Computed values

[r2SCAN+rVV10] regular Si-O bond near the interface of SiO2 on the polar faces of GaN, 1.3 Å into the amorphous SiO2 from interface 1, the Ga face, (0001), of GaN against SiO2, total charge 0, reaction: Si-O + H2O → Si-OH + H-O (remark: one path at one site in one model; an end point may not be fully relaxed; the products have a lower arrangement; not checked against measurements): reaction energy = 0.24 eV
[LC-ωPBE] an N dangling bond (backed by three Ga) near the interface of Si3N4 on GaN(1-100), 1.0 Å into the GaN from interface 2, total charge 0, reaction: N• + H2 → N-H + H (remark: one path at one site in one model; the start was held apart, and is no minimum; not checked against measurements): reaction energy = -1.24 eV
[HSE06] near-interface Ge dangling bond backed by three Ge, Al2O3 on Ge(001), 0.7 Å into the Ge from interface 1, the upper (001) face of Ge against Al2O3, total charge 0, reaction: Ge-H → bare Ge + H in a nearby bond (remark: one path at one site in one model; the bonds that change differ from those named; may include a change elsewhere in the stack; not checked against measurements): reaction energy = 0.87 eV
[r2SCAN+rVV10] an O vacancy near the interface of amorphous SiO2 on amorphous InGaZnO4, 3.1 Å into the amorphous InGaZnO4 from interface 2, total charge 0, reaction: the O vacancy + H2 → 2 H on its cations (remark: one path at one site in one model; an end point may not be fully relaxed; the path dips below its start; the path dips below its end; the reactants have a lower arrangement; not checked against measurements): reaction energy = -0.89 eV
[LC-ωPBE] a Si dangling bond (backed by two C and one N) near the interface of nitrided SiO2 on 4H-SiC(11-20), 0.6 Å into the 4H-SiC from interface 2, total charge 0, reaction: Si• + H2 → Si-H + H (remark: one path at one site in one model; the end was held apart, and is no minimum; the same calculation in HSE06 missed its lab check): reaction energy = 0.40 eV
[r²SCAN] silicon dangling bond with two Si neighbors and one O neighbor, near the interface of a HfO2/SiO2 bilayer on Si(001), 0.6 Å into the Si from interface 1, the upper (001) face of Si against SiO2, total charge 0, reaction: Si-H + H′2 → Si-H′ + HH′ (remark: one path at one site in one model; the same calculation in HSE06 missed its lab check): reaction energy = -0.48 eV
[r2SCAN+rVV10] an N dangling bond (backed by three Ga) near the interface of Al2O3 on GaN(0001), 1.1 Å into the GaN from interface 2, the N face, (000-1), of GaN against Al2O3, total charge 0, reaction: among the atoms of N• + H2, a step that breaks N-H and forms N-H (remark: one path at one site in one model; not checked against measurements): reaction energy = 0.00 eV
[r2SCAN+rVV10] regular Si-Si bond near the nitrided SiO2/Si(001) interface, 1.2 Å into the Si from interface 1, total charge 0, reaction: Si-Si + HCl → Si-Cl + H-Si (remark: one path at one site in one model; not checked against measurements): reaction energy = -0.04 eV
[RPBE] near-interface Si dangling bond backed by three Si, HfO2 on Si(001), 0.7 Å into the Si from interface 2, the lower (001) face of Si against HfO2, total charge 0, reaction: Si• + NH3 → Si-NH2 + H (remark: one path at one site in one model; the released atom ends up bonded, not free; not checked against measurements): reaction energy = -0.08 eV
[r²SCAN] oxygen vacancy near the a-HfO2/a-InGa3Zn2O8 interface, 0.7 Å into the amorphous InGa3Zn2O8 from interface 1, total charge +2, reaction: H in the O vacancy + H on a nearby anion → the vacancy + H2 (remark: one path at one site in one model; the H2 is bound to the site; the end is hardly a minimum; the reactants have a lower arrangement; not checked against measurements): reaction energy = 1.02 eV
[r²SCAN] regular O atom near the interface of amorphous SiO2 on β-Ga2O3(-201), 5.8 Å into the amorphous SiO2 from interface 2, total charge +1, reaction: among the atoms of O-H, a step that breaks O-H and forms O-H (remark: one path at one site in one model; not checked against measurements): reaction energy = 0.32 eV
[HSE06] Si dangling bond (backed by one Ge, one O and one Si) near the interface of HfO2/SiO2 on Si0.75Ge0.25(001) strained to Si, 0.6 Å into the Si0.75Ge0.25 from interface 1, the upper (001) face of Si0.75Ge0.25 against SiO2, total charge 0, reaction: Si• + HCl → Si-Cl + H (remark: one path at one site in one model; the molecule starts bonded to another atom; the released atom ends up bonded, not free; an end point may not be fully relaxed; the products have a lower arrangement; not checked against measurements): reaction energy = 0.66 eV
[HSE06] non-defect O atom near the interface of a-In3GaZn2O8 with an a-HfO2 overlayer, 1.6 Å into the amorphous In3GaZn2O8 from interface 2, total charge +1, reaction: O-H → H on another O, sought towards the channel's middle (remark: one path at one site in one model; the reactants have a lower arrangement; the products have a lower arrangement; not checked against measurements): reaction energy = 0.31 eV
[r2SCAN+rVV10] an O dangling bond (backed by one Hf) near the interface of amorphous HfO2 on monolayer WS2, 1.4 Å into the amorphous HfO2 from interface 1, total charge 0, reaction: O-H + H′2 → O-H′ + HH′ (remark: one path at one site in one model; not checked against measurements): reaction energy = 0.07 eV
[LC-ωPBE] As dangling bond with one As, one Ga and one In back-bond near the Al2O3/As-terminated In0.5Ga0.5As(001) interface, 1.3 Å into the In0.5Ga0.5As from interface 1, the upper As-terminated (001) face of In0.5Ga0.5As against Al2O3, total charge 0, reaction: As• + H2O → As-OH + H (remark: one path at one site in one model; the released atom ends up bonded, not free; an end point may not be fully relaxed; may include a change elsewhere in the stack; the path dips below its start; not checked against measurements): reaction energy = 1.04 eV
[r²SCAN] dangling bond on an N atom bonded to two Si and one Al, near Si3N4/polar-Al0.25Ga0.75N interfaces, 1.2 Å into the amorphous Si3N4 from interface 1, the metal face, (0001), of Al0.25Ga0.75N against Si3N4, total charge +1, reaction: N-H + H on an anion → bare N + H2 (remark: one path at one site in one model; an end point may not be fully relaxed; the end is hardly a minimum; a lower spin state wasn't relaxed; not checked against measurements): reaction energy = 4.17 eV
[HSE06] non-defect O atom near the interface of a-In3GaZn2O8 with an a-Al2O3 overlayer, 3.9 Å into the amorphous In3GaZn2O8 from interface 1, total charge +1, reaction: O-H → H on another O, sought towards the channel's middle (remark: one path at one site in one model; may include a change elsewhere in the stack; the products have a lower arrangement; not checked against measurements): reaction energy = 0.29 eV
[HISS] O vacancy near the interface of monoclinic HfO2(001) on amorphous SiO2, 0.2 Å into the monoclinic HfO2 from interface 1, total charge +1, reaction: H in the O vacancy → the vacancy + H on a nearby anion (remark: one path at one site in one model; an end point may not be fully relaxed; the path dips below its start; not checked against measurements): reaction energy = 1.69 eV
[RPBE] As_2O≡Ga• centre near the interface of Al2O3 on Ga-terminated GaAs(001), 0.8 Å into the GaAs from interface 1, the upper cation-terminated (001) face of GaAs against Al2O3, total charge 0, reaction: Ga-H + HF → Ga-F + H2 (remark: one path at one site in one model; the start is hardly a minimum; the products have a lower arrangement; not checked against measurements): reaction energy = -1.22 eV
[r²SCAN] near-interface Ge dangling bond backed by three Ge, GeO2 on Ge(001), 1.5 Å into the Ge from interface 2, total charge 0, reaction: Ge• + H2O → Ge-OH + H (remark: one path at one site in one model; the released atom ends up bonded, not free; an end point may not be fully relaxed; the path dips below its end; not checked against measurements): reaction energy = 1.01 eV
[RPBE] oxygen vacancy near the a-HfO2/a-Al2O3 interface, 0.1 Å into the amorphous Al2O3 from interface 1, total charge 0, reaction: the O vacancy + H2 → 2 H on its cations (remark: one path at one site in one model; not checked against measurements): reaction energy = -0.86 eV
[HISS] ordinary near-interfacial Si–Si bond in a SiO2-on-Si0.5Ge0.5(001) stack (Si0.5Ge0.5 strained to a∥ = a_Si), 1.6 Å into the Si0.5Ge0.5 from interface 1, total charge 0, reaction: among the atoms of Si-Si + H2O, a step that breaks Si-Si and O-H and forms Si-O, Si-H and Si-O (remark: one path at one site in one model; not checked against measurements): reaction energy = 0.34 eV
[r2SCAN+rVV10] near-interface Ga dangling bond backed by three N, SiO2 on the polar faces of Al0.25Ga0.75N, 0.6 Å into the Al0.25Ga0.75N from interface 1, the metal face, (0001), of Al0.25Ga0.75N against SiO2, total charge 0, reaction: among the atoms of Ga• + HF, a step that breaks O-H and forms O-H (remark: one path at one site in one model; the reactants have a lower arrangement; not checked against measurements): reaction energy = 0.45 eV
[HSE06] non-defect O atom near the interface of a-InGaZn4O7 with an a-Al2O3 overlayer, 1.3 Å into the amorphous Al2O3 from interface 2, total charge +1, reaction: O-H → H on another O, sought towards the channel's middle (remark: one path at one site in one model; the reactants have a lower arrangement; the products have a lower arrangement; not checked against measurements): reaction energy = -0.09 eV